First-principles data

Ca2AgCu3Sn4 (space group No. 115), neutral Cu-on-Sn antisite (site 1 of 3), 30-atom cell, from the pure elements
functional: PET-OMAD-S (machine-learned potential)
formation energy: 0.73 eV

Y2FeCo3Si4 (space group No. 115), Cu at the Co position (site 2 of 3), 1 in 12
functional: DFT-PBEsol
density of states within about 0.4 eV of the Fermi level: 0.623 states/eV per atom

CaRhGe3 (space group No. 107), Mg at the Ca position, 1 in 5
functional: optB88-vdW
remark: doubtful: it includes the strain energy of another functional's geometry
substitution energy: 2.25 eV

Ta6Mo (space group No. 139), vanadium at the Ta position (site 2 of 3), 1 in 30
functional: DFT (r2SCAN)
lattice constant a: 3.261 Å
lattice constant c: 23.05 Å
mean distance from the doped site to its 8 nearest neighbours: 2.789 Å
change in volume per atom: -0.689 %

AuAgCuIn (space group P3m1), (11-20) surface, 7.5 Å film
functional: DFT-PBEsol
density of states within about 0.2 eV of the Fermi level: 0.378 states/eV per atom

La6RuIr2Rh (space group No. 146), Hf at the La position (site 2 of 2), 1 in 18
functional: hybrid DFT (HSE06)
substitution energy: 0.50 eV

Ga5N2As3 (space group C2), neutral O interstitial, 30-atom cell
functional: DFT (LDA)
calculated widest gap near the Fermi level: 0.506 eV
calculated gap between filled and empty levels: 0.506 eV

AuAlClBr3 (space group P1), sheet, 2 layers
functional: r2SCAN+D3(BJ)
remark: doubtful
electron affinity: 3.99 eV

CoPt2O6, (10-10)-oriented film, about 13 Å thick (on the ordered crystal's own axes), with Se for the outermost O
functional: HSE03
calculated band gap: 0.00 eV

BeCdZnTe3 (space group No. 156)
functional: hybrid DFT (HSE06)
formation energy: -0.49 eV/atom

MgCdZnSe3 (space group No. 156), (11-20) face, 8.3 Å film
functional: DFT-PBEsol
surface energy: 0.38 J/m2

AlGa4N3As2 (space group P1)
functional: AK13
remark: doubtful
hole mass (harmonic mean over directions): 0.429 m_e

AgPSe (space group Pnma), (100) surface, 6.1 Å film
functional: hybrid DFT (HSE06)
remark: doubtful: it includes the strain energy of another functional's geometry
surface energy: 0.14 J/m2

Ta6Nb (space group No. 12), (100) face, 5.1 Å film
functional: HSE03
work function: 4.10 eV

V2CrB6 (space group No. 191), (10-10) face, 8.9 Å film
functional: PBEsol+DMFT
largest lasting moment of a d shell in the paramagnet: 0.543 μB
largest instantaneous moment of a d shell: 1.958 μB
mass enhancement of the quasiparticles: 1.355

Sc2SbSe (space group Pnma), (100) surface, 13.5 Å film
functional: hybrid DFT (HSE06)
work function: 4.22 eV

Mg2AuAg (space group No. 123), neutral Au vacancy, 32-atom cell
functional: DFT-PBEsol
density of states within about 0.4 eV of the Fermi level: 0.282 states/eV per atom

Ta3Mn (space group No. 123), (110) face, 6.6 Å film
functional: MACE-MPA-0 (machine-learned potential)
surface energy: 2.41 J/m2

NaHgSe (space group No. 12), (010) face, 8.0 Å film
functional: hybrid DFT (HSE06)
mean distance to the nearest neighbour: 2.600 Å
distance between the film's outermost nuclei: 5.471 Å
shortest distance between two atoms: 2.464 Å

Mg6SiCTe2 (space group No. 225)
functional: DFT (r2SCAN)
formation energy: -0.34 eV/atom

Ca3MgSO3 (space group No. 38)
functional: DFT (r2SCAN)
mean distance from S to its 6 nearest neighbours: 2.588 Å

CdGa4O7 (space group C2/c), neutral Ga vacancy (site 2 of 2), 24-atom cell
functional: DFT-PBEsol
net spin moment of the cell: 3 μB
largest spin moment on one atom: 0.676 μB

NbTi3O8 (space group Pmm2), neutral Ti vacancy (site 2 of 3), 24-atom cell
functional: DFT-PBEsol
remark: doubtful: a missing or small moment may come from starting with too little spin, or none
density of states within about 0.4 eV of the Fermi level: 0.698 states/eV per atom

Zr6RuTe2 (space group No. 157), Br at the Te position, 1 in 6
functional: hybrid DFT (HSE06)
substitution energy: 1.87 eV